Bi2O2Se [I4/mmm], Ru on Bi's site by the study of a defect in HSE06 (with r2SCAN's lattice and size correction) => defect's donor level by HSE06, below the conduction-band bottom 0.59 eV, defect's acceptor level by HSE06, above the valence-band top 1.03 eV, defect's deepest level by HSE06, from the nearer band edge 0.49 eV
RbNa2Ag3P2 [R-3m], H_i center by the study of a defect in HSE06 (with r2SCAN+rVV10's lattice and size correction) => defect's donor level by HSE06, below the conduction-band bottom 0.09 eV, defect's acceptor level by HSE06, above the valence-band top 1.03 eV, defect's deepest level by HSE06, from the nearer band edge 0.09 eV, formation energy of interstitial H⁺ at the valence-band top, from H2 gas, by HSE06 0.76 eV
ZnAlSbTe [R3m], Ho_Zn center by the study of a defect in HSE06 (with r2SCAN+rVV10's lattice and size correction) => defect's donor level by HSE06, below the conduction-band bottom 0.29 eV, defect's acceptor level by HSE06, above the valence-band top 1.75 eV, defect's deepest level by HSE06, from the nearer band edge 0.29 eV
molybdite (molybdenum trioxide), C_i center by the study of a defect in HSE06 (with r2SCAN+rVV10's lattice and size correction) => defect's donor level by HSE06, below the conduction-band bottom 0.71 eV, defect's deepest level by HSE06, from the nearer band edge 1.63 eV
Y2MoO6 [C2/c, No. 15], manganese at the yttrium position by the study of a defect in HSE06 (with r2SCAN's lattice and size correction) => defect's donor level by HSE06, below the conduction-band bottom 2.51 eV, defect's deepest level by HSE06, from the nearer band edge 1.16 eV
TlI-type tin monosulfide, Sb_Sn center by a hydrogen-like model (on r2SCAN+rVV10's band mass) (remark: a hydrogen-like estimate) => defect's donor level by HSE06, below the conduction-band bottom 0.00 eV, defect's deepest level by HSE06, from the nearer band edge 0.00 eV
BaTi6O13 [P-1], Ta on Ti's site by the study of a defect in HSE06 (with r2SCAN's lattice and size correction) => defect's donor level by HSE06, below the conduction-band bottom 0.59 eV, defect's deepest level by HSE06, from the nearer band edge 0.59 eV
InGaAsP [R3m], Ta_In center by the study of a defect in HSE06 (with r2SCAN+rVV10's lattice and size correction) => defect's donor level by HSE06, below the conduction-band bottom 0.06 eV, defect's deepest level by HSE06, from the nearer band edge 0.29 eV
CdBeSe2 [Pna21], Sb_Cd center by the study of a defect in HSE06 (with r2SCAN's lattice and size correction) => defect's donor level by HSE06, below the conduction-band bottom 0.94 eV, defect's acceptor level by HSE06, above the valence-band top 2.03 eV, defect's deepest level by HSE06, from the nearer band edge 0.94 eV
Ba3Y2O6 [I4/mmm], Co_Y center by the study of a defect in HSE06 (in r2SCAN's lattice) => defect's donor level by HSE06, below the conduction-band bottom 3.23 eV, defect's acceptor level by HSE06, above the valence-band top 1.72 eV, defect's deepest level by HSE06, from the nearer band edge 1.72 eV
ordered Mg0.125Zn0.875Se [F-43m], Ge_Zn center by the study of a defect in HSE06 (with r2SCAN's lattice and size correction) => defect's donor level by HSE06, below the conduction-band bottom 1.15 eV, defect's deepest level by HSE06, from the nearer band edge 1.15 eV
monoclinic zinc molybdate, Cu_Zn center by the study of a defect in HSE06 (with r2SCAN's lattice and size correction) => defect's donor level by HSE06, below the conduction-band bottom 2.99 eV, defect's acceptor level by HSE06, above the valence-band top 2.95 eV, defect's deepest level by HSE06, from the nearer band edge 0.78 eV
Sc6WO12 [R-3], Mo on Sc's site by the study of a defect in HSE06 (with r2SCAN's lattice and size correction) => defect's donor level by HSE06, below the conduction-band bottom 1.07 eV, defect's acceptor level by HSE06, above the valence-band top 4.03 eV, defect's deepest level by HSE06, from the nearer band edge 2.30 eV
Ba7Sr5Mo4N16 [P21], Ru_Mo center by the study of a defect in HSE06 (with r2SCAN's lattice and size correction) => defect's donor level by HSE06, below the conduction-band bottom 1.44 eV, defect's acceptor level by HSE06, above the valence-band top 2.67 eV, defect's deepest level by HSE06, from the nearer band edge 1.44 eV
Cd2Si(P2O7)2 [C2/c], Bi_Cd center by the study of a defect in HSE06 (in r2SCAN's lattice) => defect's donor level by HSE06, below the conduction-band bottom 1.04 eV, defect's deepest level by HSE06, from the nearer band edge 1.04 eV